Simulation summary

intermetallic MnCoGa (space group I4mm), (100) facet, 4.4 Å slab by HSE12 (remark: doubtful) -> E<sub>vac</sub> − E<sub>F</sub> 3.72 eV
intermetallic Pd<sub>2</sub>Au<sub>6</sub>Al (space group C2/m), (100) facet, 7.0 Å slab by r2SCAN+SOC -> E<sub>vac</sub> − E<sub>F</sub> 5.00 eV
Hf<sub>2</sub>S<sub>3</sub>Se<sub>3</sub>Ta (space group R3), two-dimensional structure, 2-layer stack by HSE06+D3(BJ) (remark: doubtful) -> E<sub>vac</sub> − E<sub>F</sub> 4.94 eV
CuGa<sub>2</sub>Te<sub>4</sub> (copper gallium telluride), (101) surface slab, slab thickness of about 10 Å, indexed in the ordered cell, Te atoms nearest the surface replaced with S by AM05 -> E<sub>vac</sub> − E<sub>F</sub> 5.37 eV
intermetallic Ti<sub>4</sub>RhAg (space group P4/mmm), (110) facet, 6.4 Å slab by r2SCAN -> E<sub>vac</sub> − E<sub>F</sub> 4.00 eV
S<sub>6</sub>Se<sub>4</sub>Sn<sub>3</sub>Ti<sub>2</sub> (space group C2/m), two-dimensional structure, number of layers: 1 by vdW-DF-cx -> E<sub>vac</sub> − E<sub>F</sub> 6.04 eV
intermetallic BaCa<sub>2</sub>Sn (space group Cmcm), (001) facet, 9.0 Å slab by r2SCAN+SOC -> E<sub>vac</sub> − E<sub>F</sub> 2.42 eV
intermetallic TiBi<sub>2</sub> (space group Fddd), (010) facet, 10.1 Å slab by r2SCAN+D3(BJ)-ATM -> E<sub>vac</sub> − E<sub>F</sub> 4.19 eV
intermetallic Mg<sub>2</sub>PdBi (space group P4/mmm), (110) facet, 4.6 Å slab by LDA -> E<sub>vac</sub> − E<sub>F</sub> 4.11 eV
intermetallic Cu<sub>2</sub>Al, (001) surface slab, ~11 Å thick, outermost Al replaced by Sn by OFR2 -> E<sub>vac</sub> − E<sub>F</sub> 4.40 eV
intermetallic Mg<sub>4</sub>AgIn<sub>5</sub> (space group P4/mmm), (110) facet, 4.5 Å slab by PBEsol -> E<sub>vac</sub> − E<sub>F</sub> 3.97 eV
intermetallic RuPt (space group P-6m2), (11-20) facet, 5.5 Å slab by rMS-RPBEl -> E<sub>vac</sub> − E<sub>F</sub> 4.74 eV